Simulation summary

RPBE//rev-vdW-DF2 gives CH<sub>3</sub>C(CH<sub>3</sub>)O adsorbed on the Al-terminated Al<sub>3</sub>Ti(110) surface (remark: the same calculation in rev-vdW-DF2 missed its lab check) a binding energy to the surface (negative if bound) of -0.09 eV and a formation energy (gas-phase references: CH<sub>4</sub>, H<sub>2</sub>O, H<sub>2</sub>) of 3.09 eV.
rev-vdW-DF2 gives BuSH adsorbed on bare β-Mo2N(001) (molecular adsorption, coverage 0.69 nm⁻²) (remark: the same calculation in r2SCAN+rVV10 missed its lab check; the surface is metastable, as it has a lower form; at best metastable, as a reacted form is lower in r2SCAN+rVV10) a ΔE<sub>ads</sub> (negative means binding) of -1.48 eV.
r²SCAN+rVV10 predicts that MeNH2 adsorbed on Ru(0001), with a quarter layer of O in hcp hollows (2×2) (molecular adsorption, coverage 0.99 nm⁻²) (remark: not checked against measurements) has a ΔE<sub>ads</sub> (negative means binding) of -1.78 eV.
optB88-vdW//rev-vdW-DF2 gives Si<sub>2</sub>H<sub>6</sub> adsorbed on the Ni/Si-terminated NiSi(111) surface (remark: the same calculation in rev-vdW-DF2 missed its lab check; some starts fell apart, so it may be short-lived) a binding energy to the surface (negative if bound) of -0.31 eV and a reaction energy of formation from gaseous SiH<sub>4</sub> and gaseous H<sub>2</sub> of -0.18 eV.
rev-vdW-DF2 predicts that AlH<sub>3</sub>(N(CH<sub>3</sub>)<sub>3</sub>) adsorption on Al/Rh-terminated RhAl(110) (remark: this method missed its lab check) has a binding energy to the surface (negative if bound) of -3.18 eV and an energy of formation from Al(s), CH<sub>4</sub>(g), NH<sub>3</sub>(g) and H<sub>2</sub>(g) of -0.57 eV.
ωB97M-V//r²SCAN+rVV10 gives ZnEt2 adsorbed on hydroxylated monoclinic HfO2(-111), with 2.3 terminal OH, 2.3 bridging OH and 2.3 H2O per nm² (molecular adsorption, coverage 0.76 nm⁻²) (remark: not checked against measurements) a ΔE<sub>ads</sub> (negative means binding) of -1.02 eV.
r²SCAN+rVV10//rev-vdW-DF2 predicts that SiI2(CH3)2 adsorbed on Cu(111) (remark: the same calculation in rev-vdW-DF2 missed its lab check) has a binding energy to the surface (negative if bound) of -0.99 eV and a formation energy relative to CH<sub>4</sub>(g), SiH<sub>4</sub>(g), HI(g) and H<sub>2</sub>(g) of -2.18 eV.
optB88-vdW//rev-vdW-DF2 gives AlH<sub>3</sub> adsorbed on the Al-terminated Al<sub>3</sub>Ta(110) surface (remark: the same calculation in rev-vdW-DF2 missed its lab check) a binding energy to the surface (negative if bound) of -2.09 eV and a ΔE<sub>f</sub> vs. Al(s) and H<sub>2</sub>(g) of -0.88 eV.